Calculated properties

PBEsol predicts that monoclinic Cu4ClI3 (Cm, No. 8) has a distance from chlorine to the closest atom in its first coordination shell of 2.329 Å and a maximum first-shell bond length around chlorine of 2.413 Å.